Computed values

Q: What does DFT-PBEsol give for Fe5Pt [Cmmm]?
A: The density of states N(E) averaged over approximately EF ± 0.2 eV is 0.695 states/eV per atom, the spin polarization near the Fermi level is -32.70 %, the Hill-averaged shear modulus GH is 90.87 GPa, the E_VRH is 237.8 GPa, the largest single-site spin moment (m_max) is 2.689 μ_B and the Voigt-Reuss-Hill Poisson ratio ν_VRH is 0.309.

Q: What does DFT-r2SCAN give for Cr3W2Si [Amm2]?
A: The density of states N(E) averaged over approximately EF ± 0.2 eV is 0.613 states/eV per atom.